C dangling bond (backed by three Si, a C adatom over a second-layer C) with added SH near the interface of SiO2 on the polar faces of 4H-SiC, 0.4 Å into the amorphous SiO<sub>2</sub> from interface 1, the Si face (0001) of 4H-SiC against SiO<sub>2</sub>; HISS (remark: one site in one model; the site was built around H, so may be tight; a lower structure may be missing; the passivant also bonds to other atoms; the defect moves or rebonds away from this site; not checked against measurements); passivation reaction energy (negative if exothermic) exchanging atoms with orthorhombic S8 and H2 molecules (Fermi level at mid-gap of 4H-SiC): -0.69 eV; passivation reaction energy (negative if exothermic) from H<sub>2</sub>S, releasing 1/2 H<sub>2</sub>, Fermi level at mid-gap of 4H-SiC: -0.19 eV